First-principles data

According to PBEsol, monoclinic Cu$_3$In$_2$AlO$_6$ in C2/m has a calculated smallest direct gap of 1.279 eV. According to RPBE+D3, a sheet of Bi2Sb2Se3Te3 in Cm (3 layers) (remark: doubtful) has an electron affinity of 4.9 eV. According to LDA, the (001) surface of B1 magnesium oxide (8.5 Å film) has a surface energy of 1.3 J/m². Experiment gives it a surface energy of 1.2 J/m² (rock-salt, (001) face). According to LDA, rock-salt titanium nitride in Fm-3m (remark: doubtful: it includes the strain energy of another functional's geometry) has a formation energy of -2.3 eV per atom. Measurements on TiN (Fm-3m) find a formation enthalpy of -336.8 kJ/mol (NaCl type, 298 K). According to WC, the point defect Cu$_\text{Zn}$ in cubic ZnCd$_3$O$_4$ in P-43m (1 in 4) (remark: doubtful: the run may have ended in a false, metastable or unconverged electronic or spin state) has a net spin moment of the cell of 0.000 μB and a largest spin moment on one atom of 0.000 μB. At the LDA level, Al2AsP in P3m1 shows a lattice constant a of 3.911 Å and a lattice constant c of 12.86 Å. At the PBEsol level, Ba2ZrNbO6 in P4/mmm shows a density of states within about 0.4 eV of the Fermi level of 0.201 states/eV per atom. According to PBE+D3(BJ), an atomically thin sheet of monoclinic SnGeS$_4$ in P2/m (2 layers) has a mean electron effective mass of 0.40 electron masses. At the r2SCAN level, InAlAs2 in Cm shows a mean distance from As to its 4 nearest neighbours of 2.552 Å. At the PBE+D3(BJ) level, a (001) film of LiBr (about 14 Å thick) shows an ionization potential of 6.6 eV. At the PBE level, the point defect Sn$_\text{Sc}$ in a sheet of ScNbSe$_2$Te$_2$ (16.7% Sn) shows a density of states within about 0.4 eV of the Fermi level of 0.422 states/eV per atom. According to PBEsol, TiVO4 in Pc (remark: doubtful: it includes the strain energy of another functional's geometry) has a formation energy of -2.8 eV per atom. According to PBEsol, the (11-20) surface of rhombohedral InGaTe$_2$ in R-3m (8.5 Å film) has a work function of 4.6 eV. At the HSE06@PBE level, the (100) surface of orthorhombic HfO$_2$ (hafnium oxide) in Pca2$_1$ (5.3 Å film) shows a calculated band gap of 5.9 eV. In the lab, bulk HfO2 (phase not stated) shows a band gap of 5.5 eV (bulk). At the PBE level, the (100) surface of tetragonal Si$_3$C$_2$Ge in I-4m2 (8.2 Å film) shows a mean distance to the nearest neighbour of 1.960 Å, a distance between the film's outermost nuclei of 8.096 Å and a shortest distance between two atoms of 1.815 Å. At the PBE level, CdFeO2 in I4122 shows a net magnetic moment of 0.7 μB per atom. According to vdW-DF, the point defect O$_\text{i}$ (q = 0) in rock-salt sodium chloride (32-atom cell, Cl-rich) (remark: doubtful: it includes the strain energy of another functional's geometry) has a formation energy of 1.2 eV. At the PBE level, the (001) surface of cubic PdTe$_2$ (palladium ditelluride) in Pa-3 (16.7 Å film) shows a surface energy of 0.2 J/m². At the LDA level, the (11-20) surface of layered hexagonal AlN in P63/mmc (9.9 Å film) shows an electron affinity of 3.0 eV. Experimentally, AlN (P63mc) has an electron affinity of 1.9 eV. According to PBE0@PBE, the (010) surface of monoclinic Pb$_3$Sn$_2$S$_5$ in C2/m (5.8 Å film) has a calculated smallest direct gap of 2.987 eV. At the revPBE level, trigonal GeBi$_2$Sb$_2$Te$_7$ in P3m1 shows a calculated widest gap near the Fermi level of 0.252 eV and a calculated gap between filled and empty levels of 0.252 eV. At the PBEsol level, the point defect Ge$_\text{Si}$ in C11b tungsten disilicide (1 in 18) shows a lattice constant a of 3.211 Å, a lattice constant c of 7.837 Å, a mean distance from the doped site to its 10 nearest neighbours of 2.639 Å and a change in volume per atom of 0.637 %. According to PBE0@PBE, the (110) surface of tetragonal silver gallium sulfide (8.0 Å film) has an electron affinity of 3.6 eV. At the PBEsol level, an atomically thin sheet of PVC$_2$ shows a calculated band gap of 0.3 eV.